Calculated properties

Task: estimate the SevenNet-0 (machine-learned potential) result for SrCuSi (P-6m2).
Answer: volume 23.0 Å³ per atom

Task: estimate the PBEsol result for CsC$_2$O$_2$ (C2/m, #12).
Answer: E$_f$ -1.10 eV atom⁻¹

Task: estimate the HSE06 result for ordered Nb$_{0.5}$Ta$_{0.5}$Mo$_2$ (P3m1, #156).
Answer: electronic density of states near the Fermi level (within about 0.2 eV) 0.438 states/eV per atom

Q: What does HSE06 give for Al$_3$P$_2$As (Imm2, #44) (at 1 GPa)?
A: The calculated E$_g$ is 2.14 eV.

Task: estimate the PET-OMat-S (machine-learned potential) result for Sc2RhNi (P4/mmm).
Answer: volume 16.4 Å³ per atom

Task: estimate the HSE06 result for HfFeIrTl (F$\bar{4}$3m, #216).
Answer: compression modulus 194 GPa

Q: What does r2SCAN give for CuAl (Pm$\bar{3}$m, #221) (+2.4% biaxial strain in the (001) plane, other dimensions held)?
A: The electronic density of states near the Fermi level (within about 0.2 eV) is 0.308 states/eV per atom, the ⟨v$_F$⟩ is 9.002 10⁵ m/s and the mean biaxial stress (tension positive) is 5.075 GPa.

Task: estimate the PET-OMat-S (machine-learned potential) result for Ru$_2$HfGe$_2$ (I4/mmm, #139).
Answer: lowest optical phonon frequency at Γ (imaginary shown as negative) 50.47 cm⁻¹

Q: What does PBEsol give for ordered CsCl$_{0.25}$Br$_{0.75}$ (Pm$\bar{3}$m, #221)?
A: The static relative permittivity is 6.3.

Task: estimate the HSE06 result for ScInS$_2$ (R$\bar{3}$m, #166) (-1.5% biaxial strain in the (0001) plane, other dimensions held).
Answer: average nearest-neighbor distance 2.715 Å, min. S–1NN distance 2.577 Å and maximum first-shell bond length around sulfur 2.577 Å

Q: What does r²SCAN+D3(BJ) give for orthorhombic HgO (remark: doubtful)?
A: The average nearest-neighbor distance is 2.032 Å.

Task: estimate the PBEsol result for Mg$_2$SnSiP$_4$ (I$\bar{4}$, #82).
Answer: volume 22.7 Å³ per atom